First-principles data

Within r2SCAN+rVV10, the (10$\bar{1}$1) facet of Na$_{4}$Ti$_{5}$O$_{12}$ (space group P$\bar{3}$, no. 147) (remark: perhaps lowered by a distortion) is found to have a surface energy σ of 1.07 J/m2.
K$_{2}$Ga$_{4}$O$_{7}$ (space group P$\bar{3}$1m, no. 162) was studied in DFT (r2SCAN), where its shear modulus equals 74 GPa and its Young modulus equals 188 GPa.
Within r2SCAN+rVV10, the (110) surface of SrPtSi2 (space group Cmcm) is found to have a surface energy σ of 1.14 J/m2.
Within r2SCAN+rVV10, the (010) surface of PtIn7Se20 (space group P1) is found to have a surface energy σ of 0.17 J/m2.
Sc$_{5}$Sb$_{3}$ (space group P6$_{3}$/mcm, no. 193) was studied in DFT (r2SCAN) (remark: the magnetic order is undecided), where its site magnetic moment (max.) equals 0.36 μB, its saturation magnetisation μ_0M_s equals 0.08 T, its magnitude of the spin polarisation of the Fermi-level density of states equals 1 % and its energy by which FM order is favored over the best competing order equals 2 meV per magnetic atom.
Within the study of doping limits (r2SCAN, against HSE06's band edges), Cu$_{2}$B$_{2}$Se$_{3}$S (space group C2, no. 5) is found to have an E$_{CBM}$ − E$_{pin}$ for n-type doping of 1.85 eV, a VBM-referenced Fermi energy at the hole-doping limit of -1.00 eV and a lesser of the p-type doping limit above E$_{V}$ and the n-type doping limit below E$_{C}$ of -1.00 eV.
Sr24Hf3GeO32 (space group Pm-3m) was studied in DFT (r2SCAN), where its formation energy equals -3.06 eV atom⁻¹.
Within hybrid DFT (HSE06), Sr3Rh(CN)3 (space group P63/m) is found to have a calculated energy gap of 1.44 eV.